DFT results

| compound | symmetry | system | method | calculated height of the onset of absorption above the band gap [eV] | calculated Kane energy of the transition across the least direct gap [eV] | refractive index at 589 nm | birefringence at 589 nm |
|---|---|---|---|---|---|---|---|
| Ni7O8 | Fm-3m | gap: own, wavelength: 589, thickness: 500 | r2SCAN+U | 0.47 | 0.00 | 2.96 | 0.045 |